optB88-vdW//r2SCAN+rVV10 predicts that the reaction O-H* + MoO2Cl2 → O-MoO2Cl* + HCl at a full inhibitor layer of (diethylamino)trimethylsilane (bound by SiMe3(NEt2) + H* → SiC3H9* + C4H11N; 2.7 per nm²), less one molecule per cell, on amorphous Al2O3 with 7.2 OH/nm² (1.11 nm² periodic slab model) (remark: not checked against measurements; one patch of a glass that a learned potential made; the slab has a lower form) has a saddle-point energy relative to the isolated reactants of -0.07 eV, an activation barrier from the adsorbed state of 1.13 eV, a reaction energy to the adsorbed products, relative to the separated reactants of -0.72 eV and an overall reaction energy, separated reactants to separated products of -0.29 eV.

r2SCAN+rVV10 gives the reaction O-H* + HfCp2Cl2 → O-Hf(C5H5)2Cl* + HCl (HfCp2Cl2 = dichlorobis(cyclopentadienyl)hafnium) on amorphous SiO2 with 4.1 OH/nm² (1.45 nm² periodic slab model) (remark: this method missed its lab check on barriers; a lower path may exist; one patch of a glass that a learned potential made; the slab has a lower form) a saddle-point energy relative to the isolated reactants of -0.45 eV.

rev-vdW-DF2//r2SCAN+rVV10 gives the reaction N-H* + MoO2Cl2 → N-MoO2Cl* + HCl at a full inhibitor layer of phenol (bound by phenol → C6H5O* + H*; 1.7 per nm²) on amorphous Si3N4 with 4.3 NH2 and 4.3 NH per 100 Å² of surface (1.16 nm² periodic slab model) (remark: not checked against measurements; its edge-sharing tetrahedra may be unusually reactive; one patch of a glass that a learned potential made; the slab has a lower form) a saddle-point energy relative to the isolated reactants of 0.02 eV, an activation barrier from the adsorbed state of 1.21 eV, a reaction energy to the adsorbed products, relative to the separated reactants of -0.29 eV and an overall reaction energy, separated reactants to separated products of 0.13 eV.

optB88-vdW//r2SCAN+rVV10 gives the reaction [C5H7O2]* + HfCp2Cl2 → Cl* + [C5H7O2]Hf(C5H5)2Cl* (HfCp2Cl2 = dichlorobis(cyclopentadienyl)hafnium) at a full inhibitor layer of acetylacetone (enol) (bound by Hacac → C5H7O2* + ½ H2; 2.5 per nm²), less one molecule per cell, on bare Ru(0001) (1.57 nm² cell) (remark: not checked against measurements) a saddle-point energy relative to the isolated reactants of -0.49 eV, an activation barrier from the adsorbed state of 0.64 eV and a reaction energy to the adsorbed products, relative to the separated reactants of -1.29 eV.

optB88-vdW//r2SCAN+rVV10 predicts that the reaction MoCl5 → MoCl4* + Cl* at a full inhibitor layer of butylphosphonic acid (bound by BuPO3H2 → PC4H10O3* + ½ H2; 5.4 per nm²) on bare W(110) (1.48 nm² cell) (remark: not checked against measurements; an unconfirmed saddle) has a saddle-point energy relative to the isolated reactants of -0.82 eV and a change in transition-state energy due to the inhibitor (inhibited − uninhibited, most favorable site on each) of 5.17 eV.

r2SCAN+rVV10 predicts that the reaction [C2H2N3]* + HfCl4 → Cl* + [C2H2N3]HfCl3* at a full inhibitor layer of 1,2,4-triazole (bound by triazole → C2H2N3* + ½ H2; 5.4 per nm²) on pristine Cu(111) (1.48 nm² periodic slab model) (remark: not checked against measurements; the top may be a constrained point on the way into the layer) has a saddle-point energy relative to the isolated reactants of -0.49 eV.

HSE06-D3(BJ)//r2SCAN+rVV10 predicts that the reaction Hf(NMe2)4 → HfC8H24N4(H)* (in which the surface's O-H bond parts, with what it took from the surface in brackets; Hf(NMe2)4 = tetrakis(dimethylamido)hafnium) at a full inhibitor layer of ethanethiol (bound by EtSH + OH* → C2H5S* + H2O; 3.3 per nm²) on amorphous HfO2 with 6.7 OH per nm² (1.19 nm² cell) (remark: not checked against measurements; an unconfirmed saddle; one patch of a glass that a learned potential made) has a saddle-point energy relative to the isolated reactants of -0.72 eV, an activation barrier from the adsorbed state of 0.22 eV and a change in transition-state energy due to the inhibitor (inhibited − uninhibited, most favorable site on each) of 1.76 eV.